Calculated properties

KPtO6I (P312, No. 149); r2SCAN+D3(BJ)-ATM; static relative permittivity: 7
Ag2NaTa3O9 (P-3m1, No. 164); MACE-MPA-0+D3(BJ) (machine-learned potential); average volume per atom: 13 Å3/atom